Calculated properties

GW (G0W0 from PBEsol) predicts that monoclinic HfGe₂Si₃N₈ (Cc, no. 9) has a computed band gap of 4.51 eV.
vdW-DF3-opt2 predicts that trigonal Cs₂YScS₄ (P3̄m1, no. 164) has a computed band gap of 1.85 eV.
hybrid DFT (HSE06) gives MoRuSi (Pnma) a computed band gap of 0.00 eV.
DFT (r2SCAN) predicts that orthorhombic TaCoAg (Cmcm, no. 63) has a computed band gap of 0.00 eV.
hybrid DFT (HSE06) gives tetragonal Mg₂CuInS₄ (I4̄2m, no. 121) a computed band gap of 2.49 eV.
DFT (LDA) predicts that CoAgCu2 (Pmm2) has a computed band gap of 0.00 eV.
BLYP gives monoclinic SrCaSnGeSe₄ (P2/m, no. 10) (remark: doubtful: the cells may differ in a second way, such as a distortion that only some of them made, so their differences needn't come from the stated change) a computed band gap of 1.04 eV.
DFT (LDA) gives rhombohedral CsKIn₂F₆ (R3, no. 146) (biaxial ε_∥ = +2.4%, (101̄0) plane) a computed band gap of 2.96 eV.
r2SCAN+rVV10 gives trigonal ZrPt₃Se₆Te₂ (P3m1, no. 156) a computed band gap of 0.00 eV.
DFT (LDA) gives orthorhombic AgAuAl (Cmmm, no. 65) a computed band gap of 0.00 eV.
optB88-vdW gives tetragonal NaHSe (P4mm, no. 99) a computed band gap of 1.83 eV.
r2SCANh gives tetragonal Li₂MnSiSe₄ (I4̄, no. 82) a computed band gap of 3.30 eV.
TASK predicts that trigonal Lu₃PBi₂ (P3̄m1, no. 164) (-2.25% (0001) biaxial strain, out-of-plane dimension fixed) has a computed band gap of 0.00 eV.
DFT (r2SCAN) gives hexagonal YNi₂Pb (P6₃/mmc, no. 194) (fixed YNi₂Ga cell) a computed band gap of 0.00 eV.
DFT (LDA) gives orthorhombic ordered CdSe₀.₅Te₀.₅ (Pmmn, no. 59) a computed band gap of 0.00 eV.
HSE06+D3 predicts that AsS (C2/c) has a computed band gap of 2.64 eV. In the lab, AsS (realgar, P21/c) shows a band gap of 2.5 eV.